First-principles data

According to HISS, near-interfacial V_O in an amorphous Al<sub>2</sub>O<sub>3</sub>/InGa<sub>3</sub>Zn<sub>2</sub>O<sub>8</sub> bilayer, both layers amorphous (0.3 Å into the amorphous InGa3Zn2O8 from interface 1) (remark: one site in one model; shallow levels aren't counted; includes a wider rearrangement of the stack; a lower structure may be missing) has a stable charge state at the VBM of amorphous InGa<sub>3</sub>Zn<sub>2</sub>O<sub>8</sub> of 2 e and a stable charge state at the CBM of amorphous InGa<sub>3</sub>Zn<sub>2</sub>O<sub>8</sub> of 0.00 e. At the HISS level, near-interfacial V_O defect with one H atom added, a-HfO<sub>2</sub> on a-InGa<sub>3</sub>Zn<sub>2</sub>O<sub>8</sub> (0.7 Å into the amorphous InGa3Zn2O8 from interface 1) (remark: one site in one model; shallow levels aren't counted; the passivant doesn't stay bonded at the defect; its depth differs with its charge) shows a stable charge state at the VBM of amorphous InGa<sub>3</sub>Zn<sub>2</sub>O<sub>8</sub> of 3 e and a stable charge state at the CBM of amorphous InGa<sub>3</sub>Zn<sub>2</sub>O<sub>8</sub> of 1 e.